compound; system; functional; longest C-F bond length within the adsorbate [Å]
Rh(hfac)(CO)2 adsorbed on Rh(211) precovered with 5.6 CO per nm²; 1.78 nm² cell, hfac: hexafluoroacetylacetonate; rev-vdW-DF2; 1.36